Q: What does r2SCAN + spin-orbit coupling give for In<sub>3</sub>Mn<sub>2</sub>Hf<sub>3</sub> (space group P-62m)?
A: The magnetocrystalline anisotropy constant is 2.07 MJ/m³, the magnetic anisotropy energy (MAE) is 1.0 meV per magnetic atom, the anisotropy field is 15 T, the magnetic hardness parameter κ is 4.52 and the upper bound on (BH)_max is 25 kJ/m³.

Q: What does r2SCAN+rVV10 give for HgCsPo (space group Immm)?
A: The principal EFG component V<sub>zz</sub> at the Hg site is 52.9 ×10²¹ V/m² and the η<sub>Q</sub>(Hg) is 0.19.

Task: estimate the r²SCAN result for AuBa<sub>2</sub>Ge (space group P2<sub>1</sub>/m).
Answer: principal EFG component V<sub>zz</sub> at the Au site 41.3 ×10²¹ V/m², η<sub>Q</sub>(Au) 0.83, unsigned quadrupole coupling constant (QCC) of Au 547 MHz and frequency of the uppermost Au NQR line 303 MHz

Task: estimate the r2SCAN with HSE06 band edges result for Ba on the La site (Ba<sub>La</sub>) in ZnLa<sub>2</sub>BaO<sub>5</sub> (space group I4/mcm) (optimal growth conditions for forming the defect) (remark: further charges may be stable).
Answer: E<sub>form</sub> (E<sub>F</sub> at midgap) -0.49 eV

Q: What does r²SCAN give for AuPd<sub>3</sub>La<sub>2</sub>Si<sub>4</sub> (space group P-4m2)?
A: The unsigned quadrupole coupling constant (QCC) of Au is 110 MHz and the frequency of the uppermost Au NQR line is 54.9 MHz.

Task: estimate the r2SCAN+rVV10 result for amorphous Sb38Se62.
Answer: average coordination number Z 2.475

Task: estimate the r²SCAN result for gold-197 Mössbauer spectra of Au<sub>2</sub>PtPd<sub>9</sub> (space group P4/mmm).
Answer: quadrupolar splitting for Au 0.12 mm/s, principal EFG component V<sub>zz</sub> at the Au site 1.16 ×10²¹ V/m² and η<sub>Q</sub>(Au) 0.00

Q: What does r²SCAN give for Pt<sub>6</sub>RhLa<sub>2</sub>B (space group R-3m)?
A: The principal EFG component V<sub>zz</sub> at the Pt site is -24.6 ×10²¹ V/m² and the η<sub>Q</sub>(Pt) is 0.29.

Q: What does r²SCAN give for SnAu<sub>2</sub>Pd<sub>9</sub> (space group P4/mmm)?
A: The principal EFG component V<sub>zz</sub> at the Au site is 0.99 ×10²¹ V/m², the η<sub>Q</sub>(Au) is 0.00, the unsigned quadrupole coupling constant (QCC) of Au is 13.1 MHz and the frequency of the uppermost Au NQR line is 6.53 MHz.

Q: What does r2SCAN+U+rVV10 give for vanadium disulfate (space group C2/m) (calculated at 300 K)?
A: The phononic part of the thermal conductivity for heat flow along the crystallographic a axis is 1.5 W/m·K, the lattice contribution to the b-axis thermal conductivity is 0.82 W/m·K and the lattice thermal conductivity along the c axis is 8.9 W/m·K.

Task: estimate the r²SCAN result for HgBa<sub>5</sub> (space group C2/m).
Answer: principal EFG component V<sub>zz</sub> at the Hg site -8.22 ×10²¹ V/m², η<sub>Q</sub>(Hg) 0.51, unsigned quadrupole coupling constant (QCC) of Hg 76.9 MHz and frequency of the uppermost Hg NQR line 40.1 MHz

Q: What does r2SCAN+rVV10 give for AuBa<sub>2</sub> (space group C2/m)?
A: The plasma energy ħω_p is 1.69 eV, the r.m.s. Fermi speed is 2.58 ×10⁵ m/s, the ρ<sub>0λ</sub> product is 48.9 ×10⁻¹⁶ Ω m², the plasma frequency along the direction where it is lowest is 1.38 eV, the largest principal value of ω<sub>p</sub> is 1.85 eV and the resistivity × MFP along the best axis is 42.4 ×10⁻¹⁶ Ω m².

Task: estimate the r2SCAN+rVV10 with HSE06 band edges result for cubic CeO<sub>2</sub>(111) on a hexagonal ZnS(0001)A [4H polytype] substrate.
Answer: valence band offset ΔE<sub>v</sub> (positive if lower in ZnS) -1.90 eV and conduction band offset ΔE<sub>c</sub> (positive if lower in ZnS) -1.87 eV

Task: estimate the r²SCAN result for SD-Li<sub>2</sub>PO<sub>2</sub>N.
Answer: upper limit of the energy barrier to polarisation reversal 224 meV per atom, polar well depth ΔE per atom (upper bound) 224 meV per atom, intrinsic coercive field E<sub>c</sub> (upper bound) 72.0 MV/cm and energy difference ΔE (non-polar reference minus polar structure) 224 meV per atom

Task: estimate the r2SCAN + spin-orbit coupling result for PtGdSbO<sub>6</sub> (space group P312).
Answer: magnetocrystalline anisotropy constant -0.098 MJ/m³ and magnetic anisotropy energy (MAE) -0.072 meV per magnetic atom

Q: What does r2SCAN+rVV10 give for P-62m TaN(10-10) on P63/mmc Ru(10-10)?
A: The work of separation per unit area is 4.36 J/m^2, the shortest interfacial contact distance is 2.13 Å and the contact potential across the interface is -0.12 eV.

Task: estimate the r²SCAN result for iridium-193 Mössbauer spectra of IrRhSrGe<sub>2</sub> (space group P4/nmm).
Answer: quadrupolar splitting for Ir -1.60 mm/s, principal EFG component V<sub>zz</sub> at the Ir site -10.3 ×10²¹ V/m² and η<sub>Q</sub>(Ir) 0.00

Q: What does HSE06 give for interstitial B (B<sub>i</sub>) in Tl<sub>3</sub>BS<sub>3</sub> (space group P2<sub>1</sub>/m) (remark: further charges may be stable)?
A: The ε(1+/3+) − E<sub>v</sub> is 0.96 eV, the E<sub>c</sub> − ε(1+/3+) is 0.80 eV, the ε(0/1+) − E<sub>v</sub> is 1.31 eV, the E<sub>c</sub> − ε(0/1+) is 0.45 eV, the ε(1-/0) − E<sub>v</sub> is 1.41 eV and the E<sub>c</sub> − ε(1-/0) is 0.34 eV.

Q: What does r2SCAN+rVV10 give for PuLiRbCl<sub>5</sub> (space group C2/c)?
A: The calculated energy gap including spin-orbit interaction is 0.91 eV.

Task: estimate the r2SCAN with HSE06 band edges result for a vanadium atom occupying a Bi lattice site in BiAgF<sub>4</sub> (space group P4/mmm) (optimal growth conditions for forming the defect) (remark: further charges may be stable).
Answer: E<sub>form</sub> (E<sub>F</sub> at midgap) 1.13 eV

Task: estimate the r2SCAN+U result for Ba2FePdO6 (space group Fm-3m).
Answer: magnetization M 0.10 Bohr magnetons per atom

Task: estimate the r2SCAN with HSE06 band edges result for a Ga atom occupying an Al lattice site (Ga<sub>Al</sub>) in Rh2O3(II)-type aluminum(III) oxide (optimal growth conditions for forming the defect).
Answer: E<sub>form</sub> (E<sub>F</sub> at midgap) 0.42 eV

Q: What does r2SCAN + spin-orbit coupling give for CrTa<sub>2</sub>B<sub>6</sub> (space group P6/mmm)?
A: The orbital moment μ<sub>L</sub> of Cr for spins parallel to the c axis is 0.019 μB and the orbital moment per Cr atom (M ∥ a) is -0.004 μB.

Task: estimate the r2SCAN + spin-orbit coupling result for RbNa2ZrF8 (space group P2/m).
Answer: magnetocrystalline anisotropy constant 0.0010 MJ/m³ and magnetic anisotropy energy (MAE) 0.0006 meV per magnetic atom

Q: What does r²SCAN give for a film of a-AlO<sub>1.29</sub>N<sub>0.14</sub> on AlGaAs<sub>2</sub> (remark: a learned potential made the glass; this method failed its lab check)?
A: The volumetric mass density of the gate dielectric is 3.122 g cm⁻³ and the ε<sub>inf</sub> (insulator) is 2.936.

Task: estimate the r²SCAN result for Pd(BF4)F (space group P4/n) (at 300 K).
Answer: percent 4-phonon contribution to τ⁻¹ of heat-carrying phonons 24 and 100 × κ<sub>C</sub>/(κ<sub>P</sub> + κ<sub>C</sub>) 10

Task: estimate the DD-RSH-CAM result for a Cl atom occupying a S lattice site (Cl<sub>S</sub>) in copper(I) tetrathiomolybdate (space group P-42m).
Answer: ε(1-/0) − E<sub>v</sub> 2.13 eV and E<sub>c</sub> − ε(1-/0) 0.14 eV

Task: estimate the r2SCAN + spin-orbit coupling result for positive charge carriers (holes) in Y<sub>2</sub>SrBa<sub>3</sub>Sb<sub>2</sub>O<sub>12</sub> (space group R3).
Answer: max. power factor/τ (T = 300 K) 29 ×10¹⁰ W/(m K² s), max. power factor/τ (T = 600 K) 42 ×10¹⁰ W/(m K² s) and max. power factor/τ (T = 900 K) 47 ×10¹⁰ W/(m K² s)

Task: estimate the r2SCAN + spin-orbit coupling result for conduction electrons in Bi<sub>2</sub>Sr<sub>5</sub>Te<sub>2</sub>S<sub>6</sub> (space group P-3m1) (remark: The undoped crystal's own electrons and holes change the coefficient by 10 μV/K or more up to 10¹⁸ per cm³ at 600 K and up to 10¹⁸ at 900 K, and the second set's often at heavier doping and lower temperature too. Those values hang on the gap, and on giving electrons and holes the same relaxation time. r2SCAN usually makes a gap too narrow. HSE06 gives these bands a gap of 0.61 eV).
Answer: largest ratio of power factor to scattering time at 900 K with a thermopower of at least 100 μV/K in magnitude 5.3 ×10¹⁰ W/(m K² s)

Q: What does r²SCAN give for amorphous Ge42As7Te29Se22 (remark: a learned potential made the glass)?
A: The low-frequency dielectric constant is 19.596.

Q: What does r2SCAN with HSE06 band edges give for the H vacancy (V<sub>H</sub>) in Na<sub>2</sub>LiN<sub>3</sub>H<sub>6</sub> (space group P4<sub>2</sub>/m) (8k site at (0.24, 0.31, 0.43))?
A: The ε(2+/3+) − E<sub>v</sub> is 0.79 eV, the E<sub>c</sub> − ε(2+/3+) is 3.20 eV, the ε(1+/2+) − E<sub>v</sub> is 1.66 eV, the E<sub>c</sub> − ε(1+/2+) is 2.33 eV, the ε(0/1+) − E<sub>v</sub> is 1.94 eV and the E<sub>c</sub> − ε(0/1+) is 2.05 eV.

Task: estimate the HSE06 + spin-orbit coupling result for Mg<sub>5</sub>BaSb<sub>4</sub> (space group P-3m1).
Answer: intrinsic Seebeck coefficient at room temperature with DOS scattering 651 μV K⁻¹ and intrinsic Seebeck coefficient at 900 K with DOS scattering 33 μV K⁻¹